HSE06 predicts that GeB3 in Imma has an electronic permittivity of 9.76, a refractive index of 3.12, a birefringence of 0.412, a reflectance below the gap of 0.265 and an electronic polarisability of 7.56 Å³ per formula unit.
r2SCAN gives AuAsO₄ in C2/c, no. 15 an electronic permittivity of 3.97, an ionic permittivity of 1.97, a refractive index of 1.99, a birefringence of 0.283, a reflectance below the gap of 0.110 and an electronic polarisability of 10.9 Å³ per formula unit.
r2SCAN predicts that LaZrSbO₆ in P3̄1c, no. 163 has an electronic permittivity of 3.88, an ionic permittivity of 14.3, a refractive index of 1.97, a birefringence of 0.136, a reflectance below the gap of 0.107 and an electronic polarisability of 15.3 Å³ per formula unit.
HSE06 gives rubidium magnesium chloride in P6₃/mmc, no. 194 an electronic permittivity of 2.65, a refractive index of 1.63, a birefringence of 0.006, a reflectance below the gap of 0.057 and an electronic polarisability of 10.7 Å³ per formula unit.
r2SCAN and r2SCAN+rVV10 predicts that ReBr3 in R-3m has an electronic permittivity of 4.97, an ionic permittivity of 0.59, a refractive index of 2.23, a birefringence of 0.174, a reflectance below the gap of 0.145 and an electronic polarisability of 16.2 Å³ per formula unit.
HSE06 predicts that strontium thiogallate in Cccm, no. 66 has an electronic permittivity of 4.64, a refractive index of 2.15, a birefringence of 0.220, a reflectance below the gap of 0.134 and an electronic polarisability of 21.9 Å³ per formula unit.
HSE06 predicts that YCuZnAs2 in P3m1 has an electronic permittivity of 14.5, a refractive index of 3.81, a birefringence of 0.143, a reflectance below the gap of 0.342 and an electronic polarisability of 19.0 Å³ per formula unit.
HSE06 gives SrSnIrO₆ in P3̄1c, no. 163 an electronic permittivity of 4.86, a refractive index of 2.20, a birefringence of 0.467, a reflectance below the gap of 0.141 and an electronic polarisability of 17.5 Å³ per formula unit.
HSE06 gives AgMoF₆ in P1̄, no. 2 an electronic permittivity of 2.54, a refractive index of 1.59, a birefringence of 0.054, a reflectance below the gap of 0.053 and an electronic polarisability of 10.1 Å³ per formula unit.
r2SCAN predicts that BaPdO3 in P63cm has an electronic permittivity of 5.36, an ionic permittivity of 8.95, a refractive index of 2.31, a birefringence of 0.721, a reflectance below the gap of 0.157 and an electronic polarisability of 10.6 Å³ per formula unit.
HSE06 gives PbAl₂S₄ in Cccm, no. 66 an electronic permittivity of 5.79, a refractive index of 2.41, a birefringence of 0.135, a reflectance below the gap of 0.170 and an electronic polarisability of 24.0 Å³ per formula unit.
HSE06 predicts that Ca(HF2)2 in Fddd has an electronic permittivity of 1.95, a refractive index of 1.40, a birefringence of 0.069, a reflectance below the gap of 0.027 and an electronic polarisability of 4.23 Å³ per formula unit.